Computed values

DFT (r2SCAN) predicts that a neutral Se-on-S antisite (site 1 of 4) in Zn5MgS4Se2 [No. 156] (36-atom cell, μ_i = μ_i(pure element)) has a defect formation enthalpy ΔH_f of 0.26 eV.